Calculated properties

the reaction cyclo[CH(O)CHCHCHCH]* → (Cp)* + O* on Rh(111) precovered with 9.9 O per nm² (1.01 nm² cell) was studied in RPBE//rev-vdW-DF2 (remark: the layer rearranges into a higher form than its reference, and a lower one may exist; the search may have missed a lower arrangement of the layer), where its E$_a$ from the adsorbed reactant equals 1.26 eV, its activation energy of the reverse reaction from the separately adsorbed products equals 1.34 eV and its change in apparent activation energy relative to the clean surface, both measured from the gas phase equals 2.96 eV.